At the r²SCAN molecular dynamics level, one impact of a neutral 25 eV Ar atom on Si(100)-(2×1) surface with all dimers doubly occupied by Br (one per dimer atom) (incident along the normal, on a line that passes 0.93 Å from Br 2.1 Å above the top and 0.70 Å from Si at the top, slab at 0 K, depths below the host's highest atom, negative above it) (remark: one trajectory, not a mean) shows a kinetic energy of the slab (at 1.2 fs) of 0.00 eV, a kinetic energy of the slab (at 7.1 fs) of 0.00 eV, a kinetic energy of the slab (at 13 fs) of 0.00 eV, a kinetic energy of the slab (at 19.2 fs) of 0.14 eV, a kinetic energy of the slab (at 26.8 fs) of 3.15 eV and a kinetic energy of the slab (at 28.6 fs) of 4.93 eV.
According to optB88-vdW//r²SCAN+rVV10, the reaction N-H* + HfCl4 → N-HfCl3* + HCl at a full inhibitor layer of 1,2-ethanedithiol (bound by ethanedithiol + NH2* → C2H5S2* + NH3; 3.4 per nm²) on amorphous Si3N4, surface groups: 4.3 NH2/nm² + 4.3 NH/nm² (1.16 nm² cell) (remark: not checked against measurements; from a constrained structure, not a true saddle; its edge-sharing tetrahedra may be unusually reactive; one patch of a glass that a learned potential made; the reference layer relaxed to a lower form; the slab has a lower form) has a transition-state energy (relative to the separated reactants) of 0.71 eV, an activation barrier (from the adsorbed state) of 1.97 eV and a shift of the transition-state energy by the inhibitor (inhibited less uninhibited surface, each at its best site) of 1.93 eV.
At the RPBE level, indium phosphide (space group F-43m, No. 216) (in uniaxial strain normal to (110), lateral lattice held) shows a true tensile stress (at 1.2% tensile strain) of 1.17 GPa, a true tensile stress (at 3% tensile strain) of 2.79 GPa, a true tensile stress (at 6% tensile strain) of 5.13 GPa, a true tensile stress (at 9% tensile strain) of 7.00 GPa, a true tensile stress (at 12% tensile strain) of 8.43 GPa and a true tensile stress (at 15% tensile strain) of 9.44 GPa.
According to hybrid DFT (HSE06), the Ge_i defect in germanium-I (in its lowest form at each charge) has a change in formation energy at a hydrostatic volume change of -1.5% (charge 0) of 162 meV, a change in formation energy at a hydrostatic volume change of +1.5% (charge 0) of -157 meV, a change in formation energy at -2% biaxial strain in the (001) plane in the most favourable orientation (charge 0) of 244 meV, a change in formation energy at +2% biaxial strain in the (001) plane in the most favourable orientation (charge 0) of -338 meV, a change in formation energy at -1% strain under uniaxial stress along [110] in the most favourable orientation (charge 0) of 39 meV and a change in formation energy at +1% strain under uniaxial stress along [110] in the most favourable orientation (charge 0) of -120 meV.
According to r²SCAN on HSE06 geometries, Vac_O–Vac_O in hexagonal lanthanum oxide (charge +1, spin 1/2, on the O site with 6 La at a mean 2.73 Å and the O site with 4 La at a mean 2.39 Å, about Cs symmetry, nucleus: La with 6 O at 2.32 to 2.76 Å, 6.82 Å from the atom with the most spin, mean of 2 alike) (remark: hardly checked against measurements for such a metal; the orbital term is left out, and may be large; the isotropic part lacks core polarization) has an isotropic ¹³⁹La hyperfine coupling a of 158 MHz and an axial ¹³⁹La hyperfine coupling b (A∥ = a + 2b) of 19.5 MHz.
At the rev-vdW-DF2 level, CH3CHC* on Si-terminated TiSi2(021) (C49 phase, cell with a < c < b) (remark: this method missed its lab check) shows a formation energy (against CH4(g) and H2(g)) of 2.63 eV.
According to DFT (r2SCAN), an O atom (bonded to 2 In and 1 Zn; 3.52 Å from the defect) at an O vacancy (charge +2; the missing O was bonded to 2 In, 1 Ga and 1 Zn; nearest metals Ga at 2.2 Å, Zn at 2.4 Å, In at 2.4 Å, In at 3.0 Å and Zn at 3.4 Å) in amorphous InGaZnO4 (remark: not checked against measurements; a learned potential made the glass; without the cell's charged background, about 0.2 eV higher per unit of positive charge; with the core hole its sign may differ) has an initial-state O 1s binding-energy shift (relative to its element's mean in the defect-free film) of -0.32 eV and an initial-state O 1s binding-energy shift (relative to the same atom without the defect) of 0.08 eV.
At the PBEsol on HSE06 geometries level, N_O–H_i in monoclinic zirconia (space group P21/c, No. 14) (charge -1, spin 1/2, on the O site with 3 Zr at a mean 2.09 Å, about C1 symmetry, nucleus: N with 1 H at 1.03 Å and 3 Zr at 2.11 to 2.20 Å, part of the defect, 2.17 Å from the atom with the most spin) (remark: this charge is never the stable one) shows an isotropic ¹⁴N hyperfine coupling a of -0.42 MHz, an axial ¹⁴N hyperfine coupling b (A∥ = a + 2b) of -0.07 MHz, a quadrupole coupling eQVzz/h of ¹⁴N of 2.41 MHz and a net spin on the atom (in its Voronoi cell) of 0.004 electrons.
According to PBE0-D3(BJ)//ωB97X-D3(BJ), the gas-phase ion-pair dissociation e⁻ + SbFCl2 → SbFCl⁺ + Cl⁻ + e⁻ (remark: not checked against measurements) has a thermochemical threshold energy at 0 K of 8.45 eV.
According to transition-state theory on rev-vdW-DF2//r²SCAN+rVV10, the reaction [C4H10O3P]* + Ru(chd)(CO)3 → [C4H10O3P]Ru(chd)(CO)2* + CO (Ru(chd)(CO)3 = tricarbonyl(1,3-cyclohexadiene)ruthenium) at a full inhibitor layer of butylphosphonic acid (bound by BuPO3H2 → PC4H10O3* + ½ H2; 5.6 per nm²) on TiN (100), bare (1.78 nm² cell, gas at 10 Pa) (remark: not checked against measurements; from a constrained structure, not a true saddle; with estimated vibrations) has a log10 of the reaction probability per collision (250 °C) of -85.0.
According to DFT (PBEsol), Sr2Nb5O9 (space group P4/mmm, No. 123) (r2SCAN structure) has a ballistic conductance per area (across the (001) plane) of 0.0971 ×10¹⁵ S/m², a ballistic conductance per area (across the (100) plane) of 0.337 ×10¹⁵ S/m², a ballistic conductance per area (across the (110) plane) of 0.311 ×10¹⁵ S/m², a ballistic conductance per area (across the (101) plane) of 0.319 ×10¹⁵ S/m² and a ballistic conductance per area (across the (111) plane) of 0.305 ×10¹⁵ S/m².
According to rev-vdW-DF2, an ordered monolayer of the alcohol C4H10O (R-OH → RO* + ½ H2, R = butyl) on bare Cu(111) surface (3.64 molecules per nm², 1 per cell) (remark: not checked against measurements) has a reaction energy per molecule (from the uncoated surface and the gas, negative if favourable) of -0.52 eV, a reaction energy per area (from the uncoated surface and the gas, negative if favourable) of -1.9 eV/nm² and a work function of the uncoated surface of 5.07 eV.
According to PBE0-D3(BJ)//ωB97X-D3(BJ), the gas-phase ion-pair dissociation e⁻ + WOCl4(AsH3) → WCl4(AsH3)⁺ + O⁻ + e⁻ (remark: not checked against measurements) has a thermochemical threshold energy at 0 K of 11.94 eV.
At the DFT (r2SCAN) level, an O atom (bonded to 2 In and 1 Ga; 2.74 Å from the defect) at an O vacancy holding one H (charge +1; as H on metal; the missing O was bonded to 3 In and 1 Ga; nearest metals Ga at 2.0 Å, In at 2.3 Å, In at 2.4 Å, In at 2.5 Å and In at 2.9 Å) in amorphous phase of In-Ga-Zn-O with 3:1:1 cation stoichiometry (remark: such values missed their lab check; a learned potential made the glass) shows a quadrupole coupling C_Q of ¹⁷O of 3.79 MHz and a field-gradient asymmetry η of 0.24.
At the RPBE on r²SCAN+rVV10 geometries level, lone cobalt atom on a free-standing one-layer 1H-WS2 membrane with a top-side S vacancy dimer (remark: the same calculation in r2SCAN+rVV10 missed its lab check) shows a binding energy (at its deepest site, against the free atom, positive if bound) of 3.20 eV, an energy relative to the free atom (at the transition state for passing through) of 0.20 eV, an energy relative to an adatom on the pristine sheet (at its deepest site) of -1.50 eV and an energy relative to an adatom on the pristine sheet (at the transition state for passing through) of 1.91 eV.
According to vdW-DF2, tricarbonyl(1,3-cyclohexadiene)ruthenium adsorbed on Ru(0001), with a quarter layer of O in hcp hollows (2×2) (coverage 0.99 per nm², intact) (remark: not checked against measurements) has an adsorption energy (negative if bound) of -0.82 eV.
At the r²SCAN+rVV10//rev-vdW-DF2 level, the sublimation 1/2 Ga2(C7H17N2)2H4(s) → GaC7H19N2(g) (C7H17N2 has SMILES CN(C)CC(C)(C)C[NH-]) (molecular crystal, space group P21/c, 2 formula units per primitive cell) (remark: the same calculation in rev-vdW-DF2 missed its lab check on differences between like compounds) shows a static sublimation energy (no vibrations) of 123.1 kJ/mol and a sublimation enthalpy at 298 K (estimated as the static energy minus 2RT) of 118.1 kJ/mol.
At the harmonic transition-state theory on r²SCAN+rVV10//rev-vdW-DF2 level, the reaction cyclo[C(CH2)CCCHCH]* → CH2C(C)CHCHC* on Sc/Si-terminated ScSi(010) (axes c < a < b) (remark: the same calculation in rev-vdW-DF2 missed its lab check on barriers) shows a log10 of the forward rate constant in s⁻¹ (200 °C) of 2.1, a log10 of the forward rate constant in s⁻¹ (300 °C) of 4.1, a log10 of the forward rate constant in s⁻¹ (400 °C) of 5.6 and a log10 of the backward rate constant in s⁻¹ (300 °C) of 8.6.
According to r²SCAN + transition-state theory with a kT/h prefactor, oxygen vacancy near the a-Al2O3/a-In3GaZn2O8 interface (1.7 Å into the amorphous In3GaZn2O8 from interface 2, total charge +1, reaction: H in the O vacancy → the vacancy + H on a nearby anion) (remark: one path at one site in one model; not checked against measurements) has a log10 of the zero-point-corrected forward rate per second (at 125 °C) of -5.5, a log10 of the zero-point-corrected forward rate per second (at 400 °C) of 2.2, a log10 of the zero-point-corrected reverse rate per second (at 125 °C) of -4.9 and a log10 of the zero-point-corrected reverse rate per second (at 400 °C) of 2.6.
According to HSE06-D3(BJ)//r²SCAN+rVV10, the reaction N-AlMe(OiPr)* + H → N-Al(OiPr)(CH2)* + H2 (hydrogen abstraction by a radical; following N-H* + AlMe2(OiPr) → N-AlMe(OiPr)* + CH4; the grafted Al is bonded to one N and one NH2 of the surface) on AlN(10-10) surface terminated by one NH2 per top-layer Al and one H per top-layer N (0.93 nm² cell) (remark: not checked against measurements) has an activation barrier (from the adsorbed state) of 0.35 eV, a transition-state energy (relative to the separated reactants) of 0.20 eV and a reverse barrier (from the adsorbed products) of 0.40 eV.
At the hybrid DFT (HSE06) level, monoclinic (P21/c) HfO2 with Lu on 6.25% of the cation sites and compensating vacancies on 1.56% of the O sites (stress-free, one quasi-random Hf30Lu2O63 cell) (remark: not checked against measurements) shows a calculated band gap (counting any defect levels) of 5.2 eV.
According to r²SCAN+rVV10, the reaction Si-O + H2 → Si-H + H-O of one molecule with one Si-O bond in a-HfSiO4 (at one 1.61 Å bond picked as typical, with the attacked Si bonded to 4 O, and the leaving O to 2 Si at an angle of 136° to the bond) (remark: a learned potential made the glass; the highest of 2 saddles; the attacked bond doesn't fully break; a higher saddle may lie on the way) has a calculated gap of the cell at Γ (at the transition state) of 4.57 eV.
According to LAK + Landauer transport, the hcp Ru(0001) / 7 atomic planes of Ta-terminated rock-salt TaN(111) / 3 atomic planes of hcp Ru(0001) / fcc Cu(111) junction (listed from the bottom up, matched at 12:9:12:13 surface cells, strained by up to 1.4%, each crystal's close-packed rows turned from the last one's by 30° then 30° then 16°) (remark: the same calculation in r2SCAN missed its lab check on sharp joins of pure metals; an idealized interface; a lower structure may exist) has a specific resistance of 2.16 fΩ m², a mean electron reflection probability (incident from the lower Ru) of 80.1 %, a mean electron reflection probability (incident from the upper Cu) of 68.9 % and a Landauer conductance per area of 0.3456 ×10¹⁵ S/m².
According to transition-state theory on optB88-vdW//r²SCAN+rVV10, MoOF4 adsorbed on a full inhibitor layer of (dimethylamino)trimethylsilane (bound by SiMe3(NMe2) + H* → SiC3H9* + C2H7N; 2.8 per nm²), less one molecule per cell, on amorphous SiO2 surface bearing 4.1 OH groups per nm² (1.45 nm² cell) (remark: not checked against measurements; one patch of a glass that a learned potential made; the slab has a lower form; with estimated vibrations) has a Arrhenius activation energy of molecular desorption (400 °C) of 0.79 eV, a log10 of the rate constant of molecular desorption in s⁻¹ (250 °C) of 9.5, a log10 of the rate constant of molecular desorption in s⁻¹ (400 °C) of 11.2 and a log10 of the rate constant of molecular desorption in s⁻¹ (550 °C) of 12.3.